Crystal, Space group, Case, Theory, Remark, Result
tetragonal Al2CoNi (100) surface, "I4/mmm, No. 139", 10.1 Å thick layer, GGA-PBE, -, mean density of states in a window of roughly ±0.2 eV centred on EF 0.629 states/eV per atom; spin polarization near EF 0.15 %; max. atomic spin moment ms 0.061 Bohr magnetons
monoclinic CHf2N (010) surface, "C2/m, No. 12", 8.1 Å thick layer, r2SCAN meta-GGA, doubtful, mean density of states in a window of roughly ±0.2 eV centred on EF 0.317 states/eV per atom